Simulation summary

Calculations on Na$_{2}$AuAs (#63) with r2SCAN yield a formation enthalpy of -0.60 eV/atom. With r2SCAN, we obtain for Li$_{4}$PdSn(001) (#63) a work function of 3.68 eV. With r2SCAN, we obtain for ThNi$_{2}$Ge$_{2}$ (#139) a net spin moment of 0.00 μB/atom. Calculations on rutile tin dioxide with r²SCAN+rVV10 yield a density ρ of 6.94 g cm⁻³, a decomposition energy ΔE$_{d}$ (compound minus competing phases) of -544 meV/atom and a cohesive energy E$_{c}$ of 4.96 eV/atom. As measured, it has a density of 7.02 g/cm³ (cassiterite) and a cohesive energy of 1370 kJ/mol (tetragonal, atomization energy at 0 K).